Cd2AsP3 (C2, #5), neutral As on the Cd site, 24-atom supercell, elemental reference states
functional: MACE-MPA-0 (machine-learned potential)
formation energy: 0.98 eV

GaAl2N3 (Immm), neutral N vacancy (site 2 of 2), 30-atom cell, from the pure elements
functional: MACE-MPA-0 (machine-learned potential)
formation energy: 3.81 eV

cadmium gallium tin oxide (CdGa2SnO6) (P-3m1, #164), neutral O vacancy (next to 3 Sn), 30-atom supercell, elemental reference states
functional: PBEsol
formation energy: 3.65 eV

scandium indium gallium nitride (Sc2In2GaN5) (Cm, #8), neutral In on the Sc site (site 1 of 2), 30-atom supercell, elemental reference states
functional: PBE
remark: doubtful: it includes the strain energy of another functional's geometry
formation energy: 4.52 eV